With r2SCAN + spin-orbit coupling, we obtain for CrMn2Pt9 [No. 123] an orbital magnetic moment of chromium with spins along c of 0.097 Bohr magnetons and an orbital magnetic moment of manganese with spins along c of 0.029 Bohr magnetons. With hybrid DFT (HSE06), we obtain for interstitial Au in amorphous LaAlO3 (mean over sites) (remark: this method missed its lab check; a learned potential made the glass; only 3 of 6 sites gave a value) an ε_vert(+3→+2) − E_VBM of 3.44 eV and an unrelaxed charge transition level, energy below E_CBM, +3 → +2 in the +3 geometry of 1.82 eV. Calculations on BaAu2In [P63/mmc] with DFT (r2SCAN) yield a magnitude of e²qQ/h at the Au site of 334 MHz and a highest Au NQR frequency of 167 MHz. With r2SCAN + spin-orbit coupling, we obtain for Ni5Pt4Ru [No. 123] a magnetocrystalline anisotropy coefficient of -0.051 MJ/m³ and a magnetic anisotropy ΔE of -0.014 meV per magnetic atom.